First-principles data

B3N2P in Imm2 / PBE / lattice parameter a 2.792 Å / lattice parameter b 8.440 Å / c-axis length 3.961 Å / mass density 3.253 g/cm^3 / average nearest-neighbour interatomic distance 1.648 Å
GeSi4 in R-3m, -1.5% equibiaxial strain in (0001) / HSE06 / calculated direct band gap 2.174 eV
Hf4Co7Ge6 (hafnium cobalt germanide) in Im-3m, +2.4% equibiaxial strain in (110), other strain components zero / PBE (remark: doubtful: the average over energy may be far from the value at the Fermi level itself, and can even change the other way) / density of electronic states g(E) within roughly 0.4 eV on either side of the Fermi level 0.486 states/eV per atom
GeBi2S2Te2 in I-4m2 / PBE / ΔE_f -0.08 eV atom⁻¹